Computed values

[r2SCAN+rVV10] Tl2BaSe2 (space group #166): volume = 33.3 Å³/atom
[r2SCAN+U] SrNi2(AsO4)2·2H2O (space group #12): net moment = 0.00 μB/atom
[r2SCAN+U] Mn3Cr3Te2O16 (space group #1): electrons per atom (filled shells, Te 5p) = 1.2, band centre from the valence band top (filled shells, Te 5p) = -7.16 eV, electrons per atom (filled shells, O 2p) = 5.0, band centre from the valence band top (filled shells, O 2p) = -4.13 eV
[r2SCAN] Ti7In3 (space group #12) (remark: metallic, and in good metals electrons carry most of the heat): bulk over shear modulus = 2.17, longitudinal sound speed = 5.22 km/s, transverse sound speed = 2.79 km/s, mean sound speed = 3.11 km/s, Debye temperature = 350 K, minimum lattice thermal conductivity = 0.86 W/(m K)